Si: the Si(001) surface with 1 N, 3 P and 2 H added, and 3 Si removed, structure f4617f was studied in r²SCAN, where its energy relative to the initial configuration equals -0.42 eV.